Calculated properties

According to PBE0-D3(BJ)/SMD//B3LYP-D4, Ge–Si bond cleavage in Ge(SiH<sub>3</sub>)(OH)<sub>2</sub>-SiH<sub>3</sub> (a cluster model of SiGe) by OH⁻ in aqueous solution (1 M etchant, no further explicit water, associative path) (remark: this method missed its lab check; the change with temperature is unreliable; with so few waters the barrier may be far off; ωB97M-V's barriers for Ge and SiGe are far above those from measured etch rates) has a log10 of the pseudo-first-order Eyring rate constant per bond in s⁻¹ at 80 °C and 1 mol/L etchant of 4.9.